First-principles data

| Compound | Case | Theory | Remark | C_Q(²H) [MHz] | Asymmetry parameter of the nuclear quadrupole interaction |
|---|---|---|---|---|---|
| a-InGaZnO4 obtained at a quenching rate of 270 K ps⁻¹ | H atom (neighbours Ga at 1.67 Å (which has 4 O), Zn at 1.82 Å (4 O); nearest O at 2.44 and 2.47 Å) at interstitial H (charge -1; as H on metal; nearest metals Ga at 1.7 Å, Zn at 1.8 Å, Zn at 2.6 Å, In at 3.0 Å and Ga at 3.1 Å) | HSE06 on r²SCAN geometries | such values missed their lab check, which had only other elements; a learned potential made the glass; usually not the lowest form at this charge | 0.070 | 0.17 |